Simulation summary

According to r2SCAN + T-matrix and Boltzmann transport, Li on Si's site in 3C-SiC (space group F-43m) (charge -1, 2 unpaired electrons, no free-carrier scattering, 1e20 defects/cm³) (remark: this method missed its lab check on dopants that give free carriers; leaves out scattering by the defect's spin or reorientation; may not be converged in the phonon mesh; rough, as its electronic state depends on the k-points) has a phonon thermal conductivity at 300 K with the defect's mass mismatch but unchanged force constants of 412 W/m-K.
According to GGA-PBEsol, polar orthorhombic (Pca21) ZrO2 with Ca on 6.25% of the cation sites and Nb on 12.5% of the cation sites (stress-free, one quasi-random Zr26Nb4Ca2O64 cell, uniform polarization reversal through the tetragonal structure) (remark: not checked against measurements) has a ferroelectric switching barrier of 31.9 meV per formula unit, an end-point energy difference of the switching path (final minus initial) at fixed dopant arrangement of -13.1 meV per formula unit and a Ps along c (ΔP/2) of 52.8 μC/cm2.